DFT results

Formula & Space group & Case & Theory & Remark & Result \\
\hline
monoclinic Fe-Co-Pd-Pt compound FeCo$_{2}$Pd$_{2}$Pt & No. 8 & - & PBEsol & - & volume 13.0 Å³/atom \\
RhBaTeO$_{6}$ & - & thin film exposing the (11$\bar{2}$0) face, thickness ≈ 8 Å, indices referred to the ordered cell, S substituted for the outermost O & PBEsol+DMFT & - & largest lasting moment of a d shell in the paramagnet 0.268 μB; largest instantaneous moment of a d shell 1.331 μB; mass enhancement of the quasiparticles 1.173 \\
NbW4S10 & Cm & neutral S vacancy (site 6 of 10), 30-atom cell & r2SCAN+D3(BJ) & - & mean outward shift of the defect site's first shell of neighbours -0.025 Å; largest shift of a host atom 0.130 Å \\
rhombohedral Cd$_{4}$BeSSe$_{4}$ & No. 160 & - & HSE06 & - & energy of formation -0.73 eV/atom \\
trigonal indium telluride (In$_{2}$Te) & No. 164 & (0001) face, 16.6 Å slab & r2SCAN & - & surface energy 0.30 J/m2 \\
LaIr2GeP & P4/nmm & (100) surface, 4.1 Å film & r2SCAN+SOC & - & surface energy 1.23 J/m2 \\
tetragonal Pd-In-Bi compound Pd$_{8}$In$_{2}$Bi & No. 123 & neutral indium interstitial, 33 atoms per supercell & r2SCAN+SOC & - & density of states within about 0.4 eV of the Fermi level 0.332 states/eV per atom \\
rhombohedral Fe-Ni compound FeNi$_{6}$ & No. 148 & (10$\bar{1}$1) face, 4.1 Å slab & r2SCAN & - & surface energy 2.59 J/m2 \\
trigonal Ti-Nb-Ru compound TiNb$_{2}$Ru$_{3}$ & No. 164 & - & vdW-DF3-opt1 & - & density of states within about 0.2 eV of the Fermi level 1.357 states/eV per atom \\
orthorhombic HgMg$_{4}$SeTe$_{4}$ & No. 44 & - & r2SCAN & - & energy of formation -0.92 eV/atom \\
orthorhombic silver tin telluride (Ag$_{2}$SnTe$_{3}$) & No. 36 & (100) face, 6.7 Å slab & HISS & doubtful: it includes the strain energy of another functional's geometry & surface energy 0.15 J/m2 \\
tetragonal titanium ruthenium silicide (TiRu$_{5}$Si$_{4}$) & No. 123 & - & PBEsol & - & lowest optical phonon at the zone centre (negative if imaginary) 64.04 cm⁻¹ \\
tetragonal zirconium germanide (Zr$_{2}$Ge) & No. 140 & - & MACE-MPA-0 (machine-learned potential) & - & shear modulus (Hill average) 74.23 GPa; Young's modulus (Hill average) 183.1 GPa; elastic constant C11 202.7 GPa; elastic constant C12 71.76 GPa; elastic constant C13 73.79 GPa; elastic constant C33 186.8 GPa \\
orthorhombic Fe-Rh-Co compound FeRh$_{4}$Co & No. 47 & neutral cobalt antisite on the iron site, 48 atoms per supercell & r2SCAN & - & mean outward shift of the defect site's first shell of neighbours -0.001 Å; largest shift of a host atom 0.012 Å \\
monoclinic Ca-Ag-Al compound CaAg$_{6}$Al$_{6}$ & No. 12 & neutral silver vacancy (site 2 of 3), 26-atom supercell, referenced to the pure elements & PET-MAD-S 1.6 (machine-learned potential) & - & defect formation energy 0.99 eV \\
tetragonal strontium platinum nickel germanide (Sr$_{2}$PtNi$_{3}$Ge$_{4}$) & No. 115 & neutral germanium vacancy (site 1 of 3), 30-atom supercell, referenced to the pure elements & HSE06 & doubtful: it includes the strain energy of another functional's geometry & defect formation energy 2.02 eV \\
BaIrGa2 & P63/mmc & neutral Ir interstitial, 32-atom cell, from the pure elements & PET-OMAD-S (machine-learned potential) & - & defect formation energy 1.59 eV \\
hexagonal Ti$_{2}$PBi & No. 194 & (11$\bar{2}$0) face, 7.3 Å slab & r2SCAN & - & density of states within about 0.2 eV of the Fermi level 0.653 states/eV per atom \\
Cr2MoCo5 & Cmmm & - & LDA & - & calculated band gap 0.00 eV \\
tetragonal iron oxide (Fe$_{3}$O$_{4}$) & No. 141 & arsenic atom occupying an oxygen lattice site, 1-in-16 replacement & HISS & doubtful: the run may have ended in a false, metastable or unconverged electronic or spin state & net spin moment of the cell 52.33 μB \\
orthorhombic La-Pt-Pd compound La$_{4}$PtPd$_{3}$ & No. 25 & - & r2SCAN & - & bulk modulus 74 GPa \\
orthorhombic Sc-Ag-Al compound Sc$_{4}$AgAl$_{3}$ & No. 47 & zirconium atom occupying a scandium lattice site (next to 8 Al), 1-in-16 replacement & r2SCAN & - & lattice constant a 3.393 Å; lattice constant b 4.788 Å; lattice constant c 9.609 Å; mean distance from the doped site to its 8 nearest neighbours 2.948 Å; change in volume per atom 0.010 % \\
monoclinic Ti-Nb-Ru compound Ti$_{2}$Nb$_{3}$Ru$_{5}$ & No. 12 & - & PBEsol & - & lowest optical phonon at the zone centre (negative if imaginary) 99.32 cm⁻¹ \\
rhombohedral Sc-Au-Ag-In compound Sc$_{4}$AuAg$_{2}$In & No. 166 & - & AM05 & - & density of states within about 0.4 eV of the Fermi level 0.905 states/eV per atom \\
2H-NbS$_{2}$ & - & manganese atom occupying a niobium lattice site, 1-in-8 replacement & r2SCAN+rVV10 & - & largest spin moment on one atom 2.615 μB \\
triclinic Ru$_{7}$SSi$_{8}$ & No. 1 & dopants on nearby sites & mBEEF & doubtful: it includes the strain energy of another functional's geometry & interaction energy of the pair (negative for attraction) -1.159 eV \\
Ni4AuGa3 & P4/mmm & neutral Au-on-Ga antisite (site 1 of 3), 32-atom cell & r2SCAN+rVV10 & - & density of states within about 0.4 eV of the Fermi level 0.465 states/eV per atom \\
monoclinic sodium lithium copper arsenide (NaLi$_{3}$Cu$_{2}$As$_{2}$) & No. 6 & - & PBEsol & - & elastic Debye temperature 319.1 K \\
monoclinic HgCuNaGeS$_{4}$ & No. 5 & - & PBEsol & - & volume 21.9 Å³/atom \\
rhombohedral La-Zn-Al compound La$_{4}$ZnAl$_{2}$ & No. 166 & (10$\bar{1}$1) face, 4.5 Å slab & r2SCAN & - & work function 2.49 eV \\
ZrTi2In5 & I4/mmm & (100) surface, 8.5 Å film & PET-OMat-S (machine-learned potential) & - & surface energy 1.05 J/m2 \\
hexagonal Sc-Pd-Al-Ga compound Sc$_{3}$Pd$_{2}$AlGa$_{3}$ & No. 174 & - & MS-PBEl & - & density of states within about 0.4 eV of the Fermi level 0.381 states/eV per atom \\